Simulation summary

Crystal & System & Theory & Remark & Result \\
\hline
alpha-quartz SiO$_2$ & Zr–H defect pair (Zr$_{\mathrm{Si}}$–H$_{\mathrm{i}}$), total spin moment of 1 μB in the 0 charge state and 0 μB in the -1 charge state, with a metastable structure in the 0 charge state & HISS & one charge is never the lowest (negative U); one vibration describes it poorly; such values missed their lab check & HR factor, q = 0, starting at the q = -1 geometry 68; ħΩ (charge 0, 0/-1 configuration coordinate) 31 meV; HR factor, q = -1, starting at the q = 0 geometry 52; ħΩ (charge -1, 0/-1 configuration coordinate) 60 meV; luminescence band width at 0 K for capture of an electron by the defect with charge 0 0.62 eV; emission FWHM at 0 K for hole capture in charge state -1 0.71 eV \\
A-type La$_2$O$_3$ & C on the La site (C$_{\mathrm{La}}$), total spin moment of 1 μB in the -2 charge state and 2 μB in the -3 charge state, with a metastable structure in the -2 charge state & HSE06 & one charge is never the lowest (negative U); the same atoms are lower as another defect; one vibration describes it poorly; such values missed their lab check & HR factor, q = -2, starting at the q = -3 geometry 45; ħΩ (charge -2, -2/-3 configuration coordinate) 25 meV; HR factor, q = -3, starting at the q = -2 geometry 32; ħΩ (charge -3, -2/-3 configuration coordinate) 33 meV \\